r2SCAN+rVV10 predicts that the reaction SiH2* → SiH* + H* (decomposition of an adsorbed fragment; the group's H moves to a surface Si atom that is two bonds from its site) bridging the two atoms of one dimer (Si and Si) on otherwise clean Si(001)-2×1, strained by −3.0% in its plane (2.22 nm² cell) has a zero-point correction to the activation barrier of -0.10 eV.
r2SCAN+rVV10 predicts that the reaction Mg-O-H* + Hf(NMe2)4 → Mg-O-Hf(NMe2)3* + HNMe2 (next cycle's ligand exchange; following O-H* + MgCp2 → O-Mg(C5H5)* + CpH and then O-Mg(C5H5)* + H2O → O-Mg(OH)* + CpH; the grafted Mg is bonded to two O and one OH of the surface) on α-cristobalite SiO2(101) surface with a single-silanol density of 4.9 nm⁻² (1.63 nm² simulation cell) (remark: other bonds change too; the reference surface relaxed to a lower form) has a zero-point correction to the activation barrier (from the adsorbed state) of -0.08 eV and a zero-point correction to the adsorption energy before reaction of -0.06 eV.